Simulation summary

Within rev-vdW-DF2, the reaction Ir(C2H4)2(acac)* → Ir(C2H4)2* + acac* on Ir(111) precovered with 15.5 Zn per nm² (1.61 nm² cell, acac: acetylacetonate) (remark: this method missed its lab check on clean surfaces' barriers; the barrier may be far too high, as the path may not begin at the reactant's lowest pose; the saddle is mainly another motion than the bond's breaking; it binds differently on the clean surface) is found to have a TS energy shift, covered minus clean surface, gas-referenced of 1.86 eV.
Within r2SCAN+rVV10//rev-vdW-DF2, the reaction Ru(Me-amd)2(CO)2* → Ru(CH3NC(CH3)NCH2)(Me-amd)(CO)2* + H* on Ru(10-15) precovered with 11.8 H per nm² (1.69 nm² cell, Me-amd: N,N'-dimethylacetamidinate) (remark: the same calculation in rev-vdW-DF2 missed its lab check on clean surfaces' barriers; it binds differently on the clean surface) is found to have a TS energy shift, covered minus clean surface, gas-referenced of 1.58 eV.